Calculated properties

| formula | case | method | remark | ground-state q_Bader(Zr) [e] | QTAIM charge of Zr in the presence of the core hole, including the hole's charge [e] |
|---|---|---|---|---|---|
| hydroxylated monoclinic ZrO2(-111), with 4.5 bridging OH per nm² | surface Zr atom (bonded to 6 O, and to O of the adsorbate; 1.3 Å below the adsorbate-free surface's top heavy atom) beside reacted dicobalt hexacarbonyl tert-butylacetylene (rearranged), coverage 0.75 per nm² | r2SCAN on r2SCAN+rVV10 geometries | other products may be lower | 2.66 | 2.69 |